Computed values

| formula | space group | functional | remark | total magnetic moment per atom [Bohr magnetons per atom] |
|---|---|---|---|---|
| Rb<sub>2</sub>AgIrBr<sub>6</sub> | No. 164 | r²SCAN+rVV10 | - | 0.00 |
| CsCuVSe<sub>3</sub> | No. 36 | DFT-r2SCAN | the magnetic order is undecided | 0.17 |
| CsMgFeF<sub>6</sub> | No. 74 | r²SCAN+U | - | 0.00 |
| Ca<sub>2</sub>AuSb | No. 225 | DFT-r2SCAN | - | 0.00 |
| LiScS<sub>2</sub> | No. 122 | DFT-HSE06 | - | 0.00 |
| SrHg<sub>3</sub> | No. 194 | r²SCAN+rVV10 | - | 0.00 |
| Cs<sub>2</sub>AgTaS<sub>4</sub> | No. 70 | r²SCAN+rVV10 | - | 0.00 |
| Ni<sub>3</sub>Fe<sub>2</sub>SiO<sub>8</sub> | No. 166 | DFT-r2SCAN | - | 0.29 |
| CuBeP | No. 129 | DFT-r2SCAN | - | 0.00 |
| Cs<sub>6</sub>AuSbTe | No. 44 | r²SCAN+rVV10 | - | 0.00 |
| Ba<sub>2</sub>NbN<sub>3</sub> | No. 15 | DFT-r2SCAN | - | 0.00 |
| double perovskite Ca<sub>2</sub>LuNbO<sub>6</sub> | - | DFT-r2SCAN | - | 0.00 |